Q: What does DFT-r2SCAN give for the chlorine-on-oxygen substitutional defect in InGaZnO<sub>4</sub> (amorphous, low density, 4.75 g/cm³) (E<sub>F</sub> − E<sub>CBM</sub> = 0, vs. ½Cl<sub>2</sub> and ½O<sub>2</sub>) (remark: a learned potential made the glass; not checked against measurements)?
A: The standard deviation over sites of the formation energy (charge +1) is 0.44 eV.